Computed values

[DFT-r2SCAN] Ba2AgC [R-3m, no. 166] (remark: the magnetic order is undecided): magnetization M = 0.08 μB/atom
[r2SCAN+U] Zn3VO5 [Pmn21, no. 31] (remark: the magnetic order is undecided): magnetization M = 0.00 μB/atom
[r2SCAN+rVV10] Rb2CuS2 [Immm, no. 71]: magnetization M = 0.00 μB/atom
[DFT-r2SCAN] LiMg8Zn4Ta7N20 [P1, no. 1]: magnetization M = 0.00 μB/atom
[DFT-r2SCAN] La2AuGe2 [I41/amd]: magnetization M = 0.01 μB/atom
[DFT-r2SCAN] GdTaB4 [Pbam] (remark: the magnetic order is undecided): magnetization M = 1.16 μB/atom
[DFT-r2SCAN] SrAu4S3 [C2/m, no. 12]: magnetization M = 0.00 μB/atom
[DFT-r2SCAN] Sr3RhO5 [Immm]: magnetization M = 0.00 μB/atom